Simulation summary

## BiSeBr (P3m1), free-standing 2D crystal, 1L
DFT-LDA results
remark: doubtful
ionization potential (IP): 6.28 eV